Calculated properties

According to ωB97X-D3(BJ), the gas-phase reaction WF6 + Si(OOH)(OSiH3)3 → W(OOSi(OSiH3)3)F5 + HF (second reactant: a molecular model of a hydroperoxide; surface modeled: silica) has a r(W–O) for the bond formed in the first product of 1.86 Å, a W-O Mayer BO (bond formed, product 1) of 1.17, a Hirshfeld charge of W in the first product of 0.95 e, a H–F internuclear separation for the new bond in the second-listed product of 0.93 Å and a Mayer bond index for the H-F bond formed in the second product of 0.97.
According to B3LYP-D4/C-PCM, aqueous WO2(OH)-OWO2OH (before any attack on the bond shown by the dash) has an internuclear distance of the scissile W–O bond to the leaving group of 1.892 Å.
According to ωB97X-D3(BJ), the gas-phase oxygen atom transfer reaction WO₃ + CO → WO₂ + CO₂ has a W–O bond distance (reacting bond, first reactant) of 1.71 Å, a Mayer bond index for the W-O bond that reacts in the first reactant of 2.01 and a Hirshfeld charge of W in the first reactant of 1.05 e.
At the ωB97X-D3(BJ) level, gaseous WO2S⁺ (doublet, cation of: dioxosulfidotungsten) shows a central atom–ligand distance d(W–O) of 1.673 Å, a R_W–S of 2.243 Å, an O–W–O valence angle of 107 ° and an angle subtended at W by O and S of 103 °.